Task: estimate the PBEsol with the coupling to phonons, with spin-orbit coupling result for Ta2Te (No. 129).
Answer: Sommerfeld coefficient with SOC 9.11 mJ/(mol K²)

Task: estimate the PBEsol with the coupling to phonons, with spin-orbit coupling result for Ti4WIr3 (No. 229).
Answer: Sommerfeld coefficient with SOC 28.15 mJ/(mol K²)

Q: What does PBEsol with the coupling to phonons, with spin-orbit coupling give for LiSb2Te4 (No. 166)?
A: The Sommerfeld coefficient with SOC is 10.12 mJ/(mol K²).

Q: What does PBEsol with the coupling to phonons, with spin-orbit coupling give for Ca3Pt7B2 (R-3m)?
A: The Sommerfeld coefficient with SOC is 5.89 mJ/(mol K²).

Q: What does PBEsol with the coupling to phonons, with spin-orbit coupling give for La2ZnBi4 (P-4m2)?
A: The Sommerfeld coefficient with SOC is 9.36 mJ/(mol K²).

Task: estimate the PBEsol with the coupling to phonons, with spin-orbit coupling result for ZrNbPt6 (No. 123).
Answer: Sommerfeld coefficient with SOC 18.36 mJ/(mol K²)